Computed values

[LDA] HfTi₂SiC₄ (P3m1), +0.8% biaxial strain in the (0001) plane: energy relative to the unstrained cell = 1.019 meV/atom, mean in-plane stress, positive in tension = 1.808 GPa